Computed values

an interstitial H2 molecule in amorphous InGaZnO4 (mean over sites beside voids) was studied in HSE06 (relaxed in HSE06) + transition-state theory with r²SCAN prefactors (remark: a learned potential made the glass; not checked against measurements), where its log₁₀(k/s⁻¹) of the lowest-barrier H2 migration hop at 100 °C, q = 0 equals -0.8, its log₁₀(k/s⁻¹) of the lowest-barrier H2 migration hop at 250 °C, q = 0 equals 3.0 and its log₁₀(k/s⁻¹) of the lowest-barrier H2 migration hop at 400 °C, q = 0 equals 5.1.